Calculated properties

| Crystal | Space group | Method | Calculated minimum direct band gap [eV] | lab value |
|---|---|---|---|---|
| Ga2PAs | P3m1 | DFT (PBEsol) | 0.643 | GaP0.5As0.5 (alloy, F-43m): smallest direct gap 2.04 eV (polycrystal, 1e+17 carriers per cm³, 300 K, electroreflectance) |